According to r2SCAN meta-GGA, InP (space group F-43m) (in compression along [110], other stresses relaxed) has a distance between the In-P neighbours that the load stretches most (at 10% compressive strain) of 2.540 Å and a distance between the In-P neighbours that the load stretches most (at 12% compressive strain) of 2.535 Å.